Computed values

Task: estimate the r2SCAN + SOC result for Ge$_{2}$OBr$_{2}$ (#12).
Answer: spin-orbit-induced spin splitting in the valence band 0.00 meV, linear spin-splitting coefficient for holes 0.00 eV Å, conduction-band spin splitting 0.00 meV and linear spin-splitting coefficient of the conduction band 0.00 eV Å

Q: What does r2SCAN + SOC give for Ba$_{2}$PbSi$_{2}$O$_{6}$(SO$_{4}$) (#62)?
A: The spin-orbit-induced spin splitting in the valence band is 0.00 meV, the linear spin-splitting coefficient for holes is 0.00 eV Å, the conduction-band spin splitting is 0.00 meV and the linear spin-splitting coefficient of the conduction band is 0.00 eV Å.

Q: What does r2SCAN + SOC give for C$_{10}$H$_{28}$Cl$_{4}$P$_{4}$Si (#2)?
A: The spin-orbit-induced spin splitting in the valence band is 0.00 meV, the linear spin-splitting coefficient for holes is 0.00 eV Å, the conduction-band spin splitting is 0.00 meV and the linear spin-splitting coefficient of the conduction band is 0.00 eV Å.

Q: What does r2SCAN + SOC give for RbAuH$_{3}$ (#139)?
A: The spin-orbit-induced spin splitting in the valence band is 0.00 meV, the linear spin-splitting coefficient for holes is 0.00 eV Å, the conduction-band spin splitting is 0.00 meV and the linear spin-splitting coefficient of the conduction band is 0.00 eV Å.

Task: estimate the r2SCAN + SOC result for Cs2Rb2OI2 (I4/mmm).
Answer: spin-orbit-induced spin splitting in the valence band 0.00 meV, linear spin-splitting coefficient for holes 0.00 eV Å, conduction-band spin splitting 0.00 meV and linear spin-splitting coefficient of the conduction band 0.00 eV Å

Task: estimate the r2SCAN + SOC result for Ra(AsF$_{6}$)$_{2}$ (#1).
Answer: spin-orbit-induced spin splitting in the valence band 4 meV and conduction-band spin splitting 0.00 meV

Q: What does r2SCAN + SOC give for TlBa$_{3}$RhO$_{6}$ (#167)?
A: The spin-orbit-induced spin splitting in the valence band is 0.00 meV, the linear spin-splitting coefficient for holes is 0.00 eV Å, the conduction-band spin splitting is 0.00 meV and the linear spin-splitting coefficient of the conduction band is 0.00 eV Å.

Q: What does r2SCAN + SOC give for Cs$_{2}$HBr (#160)?
A: The spin-orbit-induced spin splitting in the valence band is 12 meV and the conduction-band spin splitting is 0.00 meV.

Task: estimate the r2SCAN + SOC result for K2La2SnS6 (C2/m).
Answer: spin-orbit-induced spin splitting in the valence band 0.00 meV, linear spin-splitting coefficient for holes 0.00 eV Å, conduction-band spin splitting 0.00 meV and linear spin-splitting coefficient of the conduction band 0.00 eV Å

Task: estimate the r2SCAN + SOC result for BaMg5Sb4 (P-3m1).
Answer: spin-orbit-induced spin splitting in the valence band 0.00 meV, linear spin-splitting coefficient for holes 0.00 eV Å, conduction-band spin splitting 0.00 meV and linear spin-splitting coefficient of the conduction band 0.00 eV Å

Task: estimate the r2SCAN + SOC result for barium indium tantalate (#225).
Answer: spin-orbit-induced spin splitting in the valence band 0.00 meV, linear spin-splitting coefficient for holes 0.00 eV Å, conduction-band spin splitting 0.00 meV and linear spin-splitting coefficient of the conduction band 0.00 eV Å

Task: estimate the r2SCAN + SOC result for Li$_{4}$Y$_{3}$BiS$_{8}$ (#166).
Answer: spin-orbit-induced spin splitting in the valence band 0.00 meV, linear spin-splitting coefficient for holes 0.00 eV Å, conduction-band spin splitting 0.00 meV and linear spin-splitting coefficient of the conduction band 0.00 eV Å

Q: What does r2SCAN + SOC give for CsBeBr$_{3}$ (#12)?
A: The spin-orbit-induced spin splitting in the valence band is 0.00 meV, the linear spin-splitting coefficient for holes is 0.00 eV Å, the conduction-band spin splitting is 0.00 meV and the linear spin-splitting coefficient of the conduction band is 0.00 eV Å.

Task: estimate the r2SCAN + SOC result for C$_{16}$H$_{10}$CdCl$_{2}$N$_{10}$S$_{2}$ (#2).
Answer: spin-orbit-induced spin splitting in the valence band 0.00 meV, linear spin-splitting coefficient for holes 0.00 eV Å, conduction-band spin splitting 0.00 meV and linear spin-splitting coefficient of the conduction band 0.00 eV Å

Q: What does r2SCAN + SOC give for CsRb$_{3}$Cr$_{2}$O$_{8}$ (#164)?
A: The spin-orbit-induced spin splitting in the valence band is 0.00 meV, the linear spin-splitting coefficient for holes is 0.00 eV Å, the conduction-band spin splitting is 0.00 meV and the linear spin-splitting coefficient of the conduction band is 0.00 eV Å.

Task: estimate the r2SCAN + SOC result for C$_{4}$H$_{6}$Cl$_{4}$N$_{2}$Te (#2).
Answer: spin-orbit-induced spin splitting in the valence band 0.00 meV, linear spin-splitting coefficient for holes 0.00 eV Å, conduction-band spin splitting 0.00 meV and linear spin-splitting coefficient of the conduction band 0.00 eV Å

Q: What does r2SCAN + SOC give for ZnH2P2O7 (C2/c)?
A: The spin-orbit-induced spin splitting in the valence band is 0.00 meV, the linear spin-splitting coefficient for holes is 0.00 eV Å, the conduction-band spin splitting is 0.00 meV and the linear spin-splitting coefficient of the conduction band is 0.00 eV Å.

Q: What does r2SCAN + SOC give for thallium dodecahydro-closo-dodecaborate (#202)?
A: The spin-orbit-induced spin splitting in the valence band is 0.00 meV, the linear spin-splitting coefficient for holes is 0.00 eV Å, the conduction-band spin splitting is 0.00 meV and the linear spin-splitting coefficient of the conduction band is 0.00 eV Å.

Task: estimate the r2SCAN + SOC result for nowackiite (Cu$_{6}$Zn$_{3}$As$_{4}$S$_{12}$).
Answer: spin-orbit-induced spin splitting in the valence band 0.00 meV, linear spin-splitting coefficient for holes 0.09 eV Å and conduction-band spin splitting 4 meV

Q: What does r2SCAN + SOC give for C$_{6}$H$_{11}$Cl$_{2}$N$_{3}$O$_{10}$ (#2)?
A: The spin-orbit-induced spin splitting in the valence band is 0.00 meV, the linear spin-splitting coefficient for holes is 0.00 eV Å, the conduction-band spin splitting is 0.00 meV and the linear spin-splitting coefficient of the conduction band is 0.00 eV Å.

Q: What does r2SCAN + SOC give for Sr$_{2}$Cu$_{2}$ZnO$_{2}$S$_{2}$ (#139)?
A: The spin-orbit-induced spin splitting in the valence band is 0.00 meV, the linear spin-splitting coefficient for holes is 0.00 eV Å, the conduction-band spin splitting is 0.00 meV and the linear spin-splitting coefficient of the conduction band is 0.00 eV Å.

Q: What does r2SCAN + SOC give for C16H20N2O8 (P-1)?
A: The spin-orbit-induced spin splitting in the valence band is 0.00 meV, the linear spin-splitting coefficient for holes is 0.00 eV Å, the conduction-band spin splitting is 0.00 meV and the linear spin-splitting coefficient of the conduction band is 0.00 eV Å.

Task: estimate the r2SCAN + SOC result for C8H6AgN3O2 (P21/c).
Answer: spin-orbit-induced spin splitting in the valence band 0.00 meV, linear spin-splitting coefficient for holes 0.00 eV Å, conduction-band spin splitting 0.00 meV and linear spin-splitting coefficient of the conduction band 0.00 eV Å

Q: What does r2SCAN + SOC give for K$_{2}$IF$_{5}$ (#2)?
A: The spin-orbit-induced spin splitting in the valence band is 0.00 meV, the linear spin-splitting coefficient for holes is 0.00 eV Å, the conduction-band spin splitting is 0.00 meV and the linear spin-splitting coefficient of the conduction band is 0.00 eV Å.